Relaxed structures from a DFT study of the gas-phase abstraction Ga(CH3)3 + NH2 → Ga(CH2)(CH3)2 + NH3

They can include metastable forms and fragments. Learned potentials proposed many of the starting structures.

The products' complex (3 C, 1 Ga, 11 H and 1 N atoms, doublet), relaxed in ωB97X-D3(BJ):
16
pbc="F F F"
Ga 0.139 0.07 -0.361
C 0.837 -1.486 -1.348
H 1.891 -1.801 -1.336
H 0.232 -2.109 -2.022
H -1.142 -1.656 1.295
C -1.649 0.758 -0.894
H -2.365 -0.056 -1.096
H -2.09 1.413 -0.123
H -1.575 1.356 -1.817
C 1.471 1.325 0.418
H 2.324 0.796 0.876
H 1.885 1.984 -0.363
H 1.027 1.98 1.187
N -0.46 -0.932 1.496
H 0.345 -1.367 1.935
H -0.87 -0.276 2.153

The reactants' complex (3 C, 1 Ga, 11 H and 1 N atoms, doublet), relaxed in ωB97X-D3(BJ):
16
pbc="F F F"
Ga -0.218 0.266 0.425
C 0.758 -1.347 -1.299
H 1.598 -1.704 -0.701
H 0.938 -0.574 -2.052
H -0.119 -1.989 -1.403
C -1.762 0.75 -0.702
H -2.445 -0.102 -0.84
H -2.336 1.564 -0.227
H -1.447 1.105 -1.695
C 1.452 1.301 0.606
H 1.815 1.665 -0.368
H 1.283 2.182 1.246
H 2.25 0.701 1.069
N -0.531 -1.001 1.723
H 0.143 -1.28 2.417
H -1.38 -1.538 1.8
